Formula  Space group  Theory  Remark  Enthalpy of mixing ΔH_mix from the P4/mmm end members InSc3Ag2 and InTi3Ag2 [meV atom⁻¹]
In2ScTi5Ag4  I4/mmm  DFT-PBEsol  doubtful: the cell and its end members may not have kept one structure  21.33
InScTi2Ag2  I4mm  DFT-PBEsol  doubtful: the cell and its end members may not have kept one structure  44.19